First-principles data

PbTiSe3 (Pnma) by G0W0 with spin-orbit coupling -> calculated band gap 0.75 eV
K2BC3N3 (Fdd2) by r²SCAN -> calculated band gap 2.74 eV